Computed values

hydroxylated m-HfO2(-111) termination (per nm²: 2.3 terminal OH, 2.3 μ-OH, 2.3 H2O), surface Hf atom (bonded to 8 O; 2.1 Å below the adsorbate-free surface's top heavy atom) beside reacted F2 (split into 2 × F (on Hf)), coverage 0.76 per nm² | HSE06 ΔSCF on r²SCAN+rVV10 geometries (remark: its lab check passed, but had no case like this; other products may be lower; less sure for a transition metal in a compound) | Hf 4f7/2 binding energy shift relative to the substrate peak: 0.19 eV